Simulation summary

Ge3Sb2O9 [P63/m] / r2SCAN+rVV10 / ionization potential of the 2D sheet 6.65 eV / depth of the monolayer conduction band minimum below the vacuum level 1.88 eV / overall nucleus-to-nucleus thickness of the 2D sheet 4.81 angstrom / strain ε of the layer when freed from the bulk 1.3 % / interlayer distance in the bulk crystal 4.77 angstrom / shortest distance between atoms in adjacent layers 2.76 angstrom
BiB2O4F [P32], S on F's site, in the growth that favours it most / r2SCAN with HSE06 band edges / E_form (EF at midgap) 2.06 eV
Ga4HgP4Se [R3m], point defect V_Se / HSE (remark: further charges may be stable) / trap level Et − Ev (2+/0) 0.14 eV / trap depth Ec − Et (2+/0) 1.50 eV / trap level Et − Ev (0/2−) 1.03 eV / trap depth Ec − Et (0/2−) 0.61 eV
Ba3Sn2O7 [I4/mmm], (001) surface, ending in O over Ba, from the bulk band edges / HSE / CBM depth below vacuum 1.22 eV
Nb8SrO14(0 1 0) surface [Pbam], top layer half a plane of O, then O / r²SCAN / isotropic surface stress f (tensile positive) -0.9 N/m
monoclinic gadolinium oxyorthosilicate(0 1 0) surface, top layer O, then GdO / r²SCAN / m_loc of the uppermost Gd sites 6.83 μ_B
ZnSiSb2 [I-42d], point defect Si_Zn / r2SCAN+rVV10 with HSE06 band edges (remark: further charges may be stable) / trap level Et − Ev (2+/0) 0.63 eV / trap depth Ec − Et (2+/0) 0.55 eV
InNbO4 [P2/c], Sn on In's site, in the growth that favours it most / r2SCAN with HSE06 band edges / E_form (EF at midgap) -0.98 eV